Formula; Symmetry; Theory; Total magnetic moment per atom [μB per atom]
Au4Hf; P2_1/m; r2SCAN; 0.0